Formula & Symmetry & Case & Functional & Remark & Result \\
\hline
trivalent silicon center (three Si-Si back bonds) plus added chlorine near the (001) Si/HfO2 boundary & - & top interface HfO2/Si(001), no. 1, 0.6 Å on the Si side & DFT-r2SCAN & one site in one model; the site was built around H, so may be tight; a lower structure may be missing; not checked against measurements & energy released on binding a free Cl atom, with the defect in charge state 0 both before and after 3.18 eV; Eb vs. free Cl atom (EF = EV of Si, positive if bound) 3.18 eV; binding energy relative to an isolated Cl atom with the Fermi level at Si midgap (positive = bound) 3.18 eV; binding energy relative to an isolated Cl atom with the Fermi level at the Si conduction band minimum (positive = bound) 3.04 eV \\
clean Rh(111) surface & - & surface Rh atom (bonded to 9 Rh, and to Cl and Al of the adsorbate; 0.1 Å above the adsorbate-free surface's top heavy atom; one of 2 alike) beside intact adsorbed AlCl3, adsorbate coverage of 1.01 per nm² & PBEsol ΔSCF on r2SCAN+rVV10 geometries & its lab check passed, but had no case like this; at best metastable, as a reacted form is lower & Rh 3d5/2 BE (vs. EF, one-point calibration to experiment) 306.98 eV; rhodium 3d5/2 core-electron binding energy shift (ΔCEBE) from the same level in the substrate -0.24 eV \\
wurtzite AlN alloyed with Zn and Zr at 8.33% and 8.33% of the cation sites, respectively & - & film orientation (0001), -1% biaxial strain, Al40Zn4Zr4N48 simulation cell, one quasi-random structure & DFT-PBEsol & the same calculation in r2SCAN+rVV10 missed its lab check & εxx^∞ (x ⊥ c) 5.11; extraordinary component of the high-frequency dielectric tensor, E ∥ c 5.46 \\
B–O bond scission by H3PO4(aq) in the B(OH)2-OSi(OH)3 cluster model of borosilicate glass & - & microsolvated by 2 extra waters, 1 mol/L etchant, associative route & ωB97M-V/C-PCM//B3LYP-D4 & this method missed its lab check & ΔG of the reactant complex vs. separated reactants (25 °C) 12.5 kJ/mol; ΔG of TS1 for B-O bond formation at 25 °C with respect to the separate reactants 26.8 kJ/mol; Gibbs free energy of the first intermediate (adduct) relative to the separated reactants at 25 °C 31.1 kJ/mol; Gibbs free energy of the second intermediate (adduct) relative to the separated reactants at 25 °C 42.2 kJ/mol; ΔG‡ for B-O bond cleavage via TS3 measured from the separated reactants at 25 °C 54.4 kJ/mol; free energy of the product complex with respect to the isolated reactants at 25 °C 26.4 kJ/mol \\
dissociation step cyclo[C(CH2CH3)(SiI2)CHCHCHCH]_ads → CpEt_ads + SiI2_ads on the CoSi2(111) slab terminated by Si & - & - & RPBE//rev-vdW-DF2 & not checked against measurements & energy change of the surface reaction, each species adsorbed on its own -0.57 eV \\
amorphous SiO2 with an amorphous HfO2 overlayer & - & Si atom (bonded to 3 O at 1.71 to 1.87 Å; 1.6 Å from the defect's centre; 2.1 Å into the amorphous SiO2 from the interface) at an O vacancy (charge -2; 3.1 Å into the amorphous SiO2 from the interface) in a stack & PBEsol ΔSCF on HSE06 geometries & atoms' shifts narrowly missed their lab check; one small model of the interface; the frozen core made Si's shifts 12% too large in test molecules & Si 2p core-electron binding energy shift (ΔCEBE), zeroed at the interior average of the amorphous SiO2 film without the defect -2.71 eV; Si 2p initial-state shift with respect to the average binding energy in the interior of the amorphous SiO2 without the defect -1.93 eV; Si 2p CLS, screening part (ref. mean line inside defect-free a-SiO2) -0.78 eV \\
hexagonal Os & P63/mmc & diffusion of interstitial O, parallel to [001], where diffusion is fastest & r2SCAN+rVV10 + harmonic transition-state theory on rescaled r2SCAN geometries and vibrations & the same calculation in r2SCAN missed its lab check on diffusivities; most of the impurity would be trapped at vacancies, so a measured diffusivity would be lower; reaching this path from the most stable site may cost more & base-10 logarithm of the diffusivity D (m²/s) at 100 °C -27.6; base-10 logarithm of the diffusivity D (m²/s) at 400 °C -18.2; base-10 logarithm of the diffusivity D (m²/s) at 800 °C -13.8; diffusion activation energy Q (from the slope of the Arrhenius plot at 400 °C) 1.57 eV; log₁₀[D₀/(m² s⁻¹)] at 400 °C -6.5 \\
first transition state for cleavage of the Si-N bond in the silicon nitride cluster model Si(NHSiH3)2(NH2)-NHSiH3 by aqueous OH⁻ & - & 3 further explicit waters, etchant at 1 mol/L, associative path; at this point: Si-O forms & B3LYP-D4/C-PCM & - & Si(central)–N(leaving) bond length 1.725 Å; modulus of the imaginary frequency ωi 125 cm^-1; forming Si–O bond distance 2.565 Å; ∠(forming bond, bond to LG) 76 degrees \\
otherwise H-covered Ge(001)-2×1, with its top layer of Si & - & band of the scissor of SiH2 bonded to two Ge (one mode per cell) at the reacting site before the step Cl* + H* → HCl(g) (with both atoms from the first of two neighbouring top atoms that aren't dimerised (SiH-Cl and SiH-H); each site atom also has an outer H), cell covering 2.6 square nanometres & DFT-PBEsol & not checked against measurements & infrared intensity I⊥ (per cell, field perpendicular to the surface plane) 16 km/mol \\
third transition state in the aqueous cleavage of the Si-Si bond of Si(GeH3)(SiH3)(OH)-SiH3 (a cluster model of SiGe) by F⁻ & - & 3 further explicit waters, etchant at 1 mol/L, associative path; at this point: H transfer & B3LYP-D4/C-PCM & - & d(Si–Si) for the bond to the leaving group 4.045 Å; modulus of the imaginary frequency ωi 900 cm^-1 \\
gas-phase reaction MnCp(vtms)(CO)2 → MnCp(CO)2 + SiMe3(vinyl) & - & vtms: vinyltrimethylsilane & CCSD(T)//PBE0-D3(BJ) & a ground state's spin is unsure & enthalpy of bond dissociation at 298 K 166.2 kJ/mol \\
atomic Cu adsorbed on Al-terminated θ-CuAl2(001) precovered with 8.2 Cl per nm² & - & 1.46 nm² of surface per periodic cell & RPBE//rev-vdW-DF2 & the same calculation in rev-vdW-DF2 missed its lab check on clean surfaces; the surface itself rearranges; an adsorbed atom has sunk below the surface & formation energy relative to Cu(s) -0.53 eV; adsorption energy difference from the bare surface (positive if weaker) -0.85 eV \\